Mn3O6Sc [P-1, no. 2] | DFT-r2SCAN | net magnetic moment μ: 0.00 μB per atom
antiperovskite Co3CuN, (111) face | DFT-r2SCAN | surface energy: 1.99 J/m2
La2Pd5Au12 [R-3m] | DFT-r2SCAN | shear elastic modulus: 30 GPa | Young modulus: 84 GPa
LiSbSe2 [Fd-3m], carriers: both | HSE06 with spin-orbit coupling where it matters, at 300 K | HSE06 electron DOS mass: 1.53 m₀ | m*_DOS,h (HSE06): 6.19 m₀
In2SbN [Pna21] | DFT-r2SCAN | volume: 23.4 Å³ per atom
GeO6TeZn [P312, no. 149] | DD-r2SCANH with spin-orbit coupling | DD-r2SCANH minimum direct gap minus fundamental gap: 0.13 eV
KN3O10Ti [P21, no. 4] | r2SCAN+rVV10 | bulk elastic modulus: 17 GPa
Be7C2N2 [P-4m2, no. 115] | DFT-r2SCAN | crystal density: 2.56 g cm⁻³ | signed distance to the hull of all other phases (positive above): 89 meV atom⁻¹ | atomization energy per atom: 5.29 eV/atom
Hf3ZrO8 [I-42m] | DFT-r2SCAN | lattice thermal conductivity along the most conductive direction at 300 K (BTE, r2SCAN): 3.27 W/m·K | ratio of lattice thermal conductivity to coefficient of linear thermal expansion at 300 K (r2SCAN): 0.26 MW/m
BaCu2O4 [Cmmm, no. 65], temperature: 900, bands: hse06, carriers: electrons, doping: 19 | perturbation theory (r2SCAN) | electronic relative permittivity ε_el provided to AMSET: 4.7
B6NbScTi [P63/mmc, no. 194] | DFT-r2SCAN | E_f: -1.01 eV/atom
CaDyN2NbO4Ti [Pm, no. 6] | DFT-r2SCAN | volume: 11.9 Å³ per atom
O9Ta2Ti2 [Cmmm, no. 65] | DFT-HSE06 | E_f: -3.05 eV/atom
MgS4Tl2 [Fd-3m, no. 227] | r2SCAN+rVV10 | net magnetic moment μ: 0.00 μB per atom
Mg17Y2 [R-3m, no. 166] | DFT-r2SCAN | E_f: -0.03 eV/atom
AsGeTe3 [P21/m, no. 11] | Eliashberg theory (on r2SCAN's linear response, with PBEsol's spin-orbit correction) | intrinsic coherence length ξ_0 (r²SCAN, SOC-corrected where applicable): 56 nm | λ_ep⟨(ħω)²⟩ in r²SCAN, including any correction for spin–orbit coupling: 83 meV² | ω_ln: 6.6 meV
AgP3Si2 [Cmc21, no. 36] | HSEsol | net magnetic moment μ: 0.00 μB per atom
GaNb2O16ScTi4 [P2, no. 3], (110) face | DFT-r2SCAN | surface energy: 1.14 J/m2
Mg2AlTaN4 [Pc] | DFT-r2SCAN | E_f: -1.36 eV/atom
Ba7C6N20O15Si12Sr2 [P1, no. 1] | PBE0 | calculated smallest direct band-gap energy E_g,dir: 5.79 eV | crystal density: 3.62 g cm⁻³
Sc3Se4 [Cmmm] | DFT-r2SCAN | line resistivity at 8 nm linewidth and 300 K (square cross-section, r2SCAN with any spin-orbit coupling correction): 48.1 μΩ cm | τ_Drude (300 K, r2SCAN, SOC-corrected where applicable): 14.8 fs | resistivity due to phonon scattering at 77 K, calculated with Ziman's formula: 3.59 μΩ cm | Drude plasma frequency from r2SCAN, SOC-corrected where applicable: 3.40 eV | relative increase in electron-phonon resistivity with temperature at 300 K in r²SCAN (spin-orbit correction included, if any): 0.373 % per K | r2SCAN electrical resistivity anisotropy ratio (max/min, including any SOC correction): 1.12
Co2O6Ti [P21/c, no. 14] | DFT-r2SCAN | bulk elastic modulus: 249 GPa
LaScP2O2N4 [C2/c] | DFT-HSE06 | E_f: -1.75 eV/atom
4H-GaN [P63mc, no. 186], temperature: 300 | DFT-r2SCAN | κ_L along c at 300 K (r2SCAN-BTE): 162.89 W/m·K; vs expt.: GaN (wurtzite, P63mc): thermal conductivity = 225 W/(m K) (along c, low defect density, natural isotopes)